DFT results

* Zr6O (space group P-31m): r²SCAN 4d-projected electron count per Zr site in the occupied bands 3.0, zirconium 4d band centre (filled states only, Fermi level at zero) -1.45 eV, 2p-projected electron count per O site in the occupied bands 4.8, oxygen 2p band centre (filled states only, Fermi level at zero) -6.94 eV
* La3As2O7Cl (space group P42/mnm): HSE06 computed direct gap Eg^dir 4.34 eV, computed band gap with SOC 4.34 eV
* Mg8Zn2Sn (space group C2/m): r²SCAN 46 component of the elastic stiffness tensor in Voigt notation 1.5 GPa
* TiTe₅ (space group Cm): HSE06 computed direct gap Eg^dir 0.73 eV, computed band gap with SOC 0.16 eV, computed smallest direct gap including spin–orbit coupling (SOC) 0.38 eV
* MgGa4Al4 (space group I4/mmm): r²SCAN EFG Vzz (Mg) -0.17 ×10²¹ V/m², ηQ(Mg) 0.00, modulus of the magnesium nuclear quadrupole coupling e²Qq/h 0.835 MHz, highest-frequency Mg NQR line 0.250 MHz, EFG Vzz (Ga) 2.33 ×10²¹ V/m², ηQ(Ga) 0.69
* Mg6Pd2Zn (space group P-3m1): r²SCAN reflection dip wavelength λ_dip 720 nm, reflectivity at the dip 70 %
* K₃AgS₄C₄N₄ (space group P2₁/c): r²SCAN energy above the ground-state hull 108 meV per atom, cohesion energy 4.52 eV atom⁻¹, ρ 2.17 g/cc
* Au₃Zr₄ (space group I4/mmm): r²SCAN electronic DOS at the Fermi energy 0.45 per eV per atom
* RhLa₃Si₃ (space group C2/m): r²SCAN EFG Vzz (Rh) 5.11 ×10²¹ V/m², ηQ(Rh) 0.75
* RhPd2Be3 (space group P4/mmm): r²SCAN average Rh Bader charge -2.04 e, average Pd Bader charge -1.31 e, average Be Bader charge 1.55 e
* C₁₆H₁₄CdN₆ (space group P2₁/c): r2SCAN+rVV10 shifted to the HSE06 gap principal index of refraction at λ = 589 nm with vibration direction 22° from c 1.78, refractive index at 589 nm for light polarized along b 1.89, n(589 nm) at 21° from the a axis 1.93
* Li3Mg2US6 (space group C2/m): r²SCAN largest spin magnetic moment in an atom-centered sphere 1.19 μB
* TiScSi (space group P-62m): r²SCAN 3d-projected local density of states at the Fermi level per eV per scandium atom 0.66, 3d-projected local density of states at the Fermi level per eV per titanium atom 1.19, 3p-projected local density of states at the Fermi level per eV per silicon atom 0.16
* Sr4CrTa3O12 (space group Im-3m): r2SCAN+U d(log moment)/d(log volume) 0.41, bulk modulus B 189 GPa
* SnErCsI₆ (space group P312): r2SCAN+rVV10 in-plane (ab) hole effective mass 4.0 m₀, hole eff. mass (c direction) 6.2 m₀
* Rh₂FeBa₄O₉ (space group P321): r2SCAN+U mean Bader basin volume V_Bader of Ba 22.9 Å3, mean Bader basin volume V_Bader of Fe 9.3 Å3, mean Bader basin volume V_Bader of Rh 11.1 Å3, mean Bader basin volume V_Bader of O 13.2 Å3
* HfNb2Al2 (space group P4/mbm): r²SCAN perceptual lightness L* 73, redness (a*) 0.00, yellowness (b*) -2, C* 2
* Sr₄OF₆ (space group P4₂/nmc): r²SCAN bulk/shear modulus ratio 2.33, speed of longitudinal sound waves 5.17 km s⁻¹, shear wave velocity 2.70 km s⁻¹, Debye sound velocity vD 3.02 km s⁻¹, Debye temperature 346 K, κph,min 0.87 W/mK
* Ba2BiPaO6 (space group Fm-3m): r2SCAN shifted to the HSE06 gap+SOC absorption threshold for vertical transitions at α = 10 μm⁻¹ 4.12 eV, direct absorption coefficient at 589 nm 0.00 per μm, maximum theoretical PV efficiency for a 0.5-micrometer-thick absorber (direct absorption only) 0.0 %
* GaPd₃Li (space group Cmcm): r²SCAN absorption cross section per particle volume (C_abs/V) for a small sphere immersed in water, 400 to 700 nm 22 μm²/μm³, absorption cross section per particle volume (C_abs/V) for a small sphere immersed in water, 700 to 1350 nm 4.7 μm²/μm³
* V₂Te₂O₇F₂ (space group P-1): r2SCAN+U+rVV10 EFG Vzz (F) 5.26 ×10²¹ V/m², ηQ(F) 0.76
* AgPt₄Fe₃ (space group P4/mmm): r²SCAN resistivity–mean free path product along the worst axis 17.3 ×10⁻¹⁶ Ω m², degree of transport spin polarisation 38 %
* Be₂LiRbBr₆ (space group R-3): r2SCAN+rVV10 energy separation ΔE to the next valence band 0.00 eV
* Al₃Pd₂Sm (space group P6/mmm): r²SCAN interband imaginary permittivity ε″ at 3 eV 14, interband imaginary permittivity ε″ at 5 eV 8.2